Compound	Symmetry	Theory	Remark	Formation energy [eV per atom]
InAl2N3	Imm2	PET-OMat-S (machine-learned potential)	-	-0.92
ordered K0.25Rb0.75MgBi	I4mm	PET-MAD-S 1.6 (machine-learned potential)	-	-0.63
dihafnium sulfide	P-3m1	hybrid DFT (HSE06)	doubtful: it includes the strain energy of another functional's geometry	-1.13
Tl2BaPtO4	I-4m2	MACE-MPA-0 (machine-learned potential)	-	-1.16
MgK2ZnH5F	I4mm	DFT (PBEsol)	-	-0.65
ScY2N3	Immm	DFT (LDA)	doubtful: it includes the strain energy of another functional's geometry	-2.09
Hf3ZrN	Pm-3m	hybrid DFT (HSE06)	doubtful: it includes the strain energy of another functional's geometry	-0.75
CdMnSe2	Pmm2	hybrid DFT (HSE06)	not the ground state	-0.90